compound, system, theory, remark, initial-state contribution to the defect-induced O 1s binding-energy shift of an atom 2.9 Å from the defect's center [eV], initial-state contribution to the defect-induced O 1s binding-energy shift of an atom 3.1 Å from the defect's center [eV], initial-state contribution to the defect-induced Si 2p binding-energy shift of an atom 3.2 Å from the defect's center [eV], initial-state contribution to the defect-induced O 1s binding-energy shift of an atom 3.2 Å from the defect's center [eV], initial-state contribution to the defect-induced O 1s binding-energy shift of an atom 3.3 Å from the defect's center [eV], "change in O 1s binding energy on introducing the defect (initial-state model, 2-atom average for the lower-valued of 2 kinds of site 3.4 Å from the defect centre) [eV]"
orthorhombic Hf0.5Zr0.5O2(100) film on an amorphous SiO2 substrate, "O vacancy (charge +2; 3.0 Å into the amorphous SiO2 from the interface; nearest its centre are O at 2.4 Å, O at 2.6 Å and Si at 2.6 Å) in a stack", PBEsol on HSE06 geometries, atoms' shifts narrowly missed their lab check; one small model of the interface; the alloy is an ordered stand-in, 1.39, 0.54, 0.75, 1.43, 0.34, 0.42